{"formula": "AlMnF5", "sg": "C2/c, No. 15", "xc": "r²SCAN+U shifted to the HSE06 gap", "onset of direct absorption at 1 per μm [eV]": 6.99, "computed onset above band gap [eV]": 0.82, "onset of direct absorption at 10 per μm [eV]": 8.30, "direct absorption at 589 nm [per μm]": 0.00, "efficiency of an ideal solar cell 0.5 μm thick by direct absorption [%]": 0.0}
{"formula": "GaNi3Ta2", "sg": "P6_3/mmc, No. 194", "xc": "DFT (r2SCAN)", "site moments (Ta) [μB]": 0.46, "site moments (Ni) [μB]": 0.44}
{"formula": "PdAgF6", "sg": "Cc, No. 9", "xc": "DFT (r2SCAN)", "mean Bader basin volume (Ag) [Å³]": 14.8, "mean Bader basin volume (Pd) [Å³]": 10.4, "mean Bader basin volume (F) [Å³]": 13.3}
{"formula": "C9H11ClCuN6", "sg": "Pmn2_1, No. 31", "xc": "r²SCAN+rVV10", "nearest neighbours (N–H) [Å]": 1.03, "nearest neighbours (C–H) [Å]": 1.08, "nearest neighbours (C–N) [Å]": 1.33, "nearest neighbours (Cu–N) [Å]": 1.95, "nearest neighbours (H–Cl) [Å]": 2.19}
{"formula": "NpMnSr2S6", "sg": "P2_1/c, No. 14", "xc": "DFT (r2SCAN)", "magnetisation [T]": 0.30, "spin polarisation at Fermi level [%]": 100}
{"formula": "ZrFePH", "sg": "P4/nmm", "xc": "DFT (r2SCAN)", "energy of formation [eV per atom]": -0.78}
{"formula": "Pd6ScSi4", "sg": "P-6m2, No. 187", "xc": "DFT (r2SCAN)", "shear modulus [GPa]": 55.4, "Young's modulus [GPa]": 150, "Poisson ratio": 0.36, "density [g/cm³]": 8.04, "hydrostatic bulk modulus [GPa]": 176, "universal anisotropy index": 0.50}
{"formula": "Zn5ZrHf4", "sg": "P4/mmm, No. 123", "xc": "DFT (r2SCAN)", "unscreened plasma energy of free electrons [eV]": 2.42, "least unscreened plasma energy over polarisations [eV]": 2.28, "lowest plasmon [eV]": 15.94, "sunlight absorbed by an opaque piece [%]": 44, "daylight through a 10 nm film [%]": 17, "width of hyperbolic range [eV]": 0.00}
{"formula": "Au2La", "sg": "P6/mmm, No. 191", "xc": "DFT (r2SCAN)", "energy of formation [eV per atom]": -0.89}
{"formula": "Pu2UCeN4", "sg": "P2/m, No. 10", "xc": "DFT (r2SCAN)", "energy of formation [eV per atom]": -1.62}
{"formula": "Al3Y5C4", "sg": "P4/mbm, No. 127", "xc": "DFT (r2SCAN)", "reflectance (450 nm) [%]": 38, "reflectance (550 nm) [%]": 41, "reflectance (633 nm) [%]": 42, "reflectance (650 nm) [%]": 41}
{"formula": "C18H26Cl2N2", "sg": "P-1, No. 2", "xc": "r²SCAN+rVV10", "electron density of states mass [m_e]": 6.8, "effective density of conduction states at 300 K [per cm³]": 4.5e+20, "distance to the next conduction band [eV]": 0.69, "hole mass [m_e]": 4.7, "hole density of states mass [m_e]": 8.6, "effective density of valence states at 300 K [per cm³]": 6.4e+20}